DFT results

Task: estimate the RPBE ΔSCF on r2SCAN+rVV10 geometries result for a surface Rh atom (bonded to 9 Rh, and to C and W of the adsorbate; 0.2 Å above the adsorbate-free surface's top heavy atom; one of 2 alike) beside reacted W(CO)6 (split into C4O4W (on Rh) and 2 × CO (on Rh)) on clean (111) surface of rhodium (adsorbed at a surface density of 1.01 × 10¹⁴ per cm²) (remark: its lab check passed, but had no case like this; other products may be lower).
Answer: rhodium 3d5/2 electron binding energy below the Fermi level after calibration against a single experimental peak 306.97 eV and Rh 3d5/2 relative binding energy (substrate line set to zero) -0.25 eV